Calculated properties

GGA-PBEsol gives a neutral Zn vacancy (V_Zn) in ZnK₄P₂ (R3̄m, rhombohedral) (28-atom host supercell, chemical potentials taken from the elemental phases) (remark: doubtful: it includes the strain energy of another functional's geometry) a formation energy of 1.6 eV.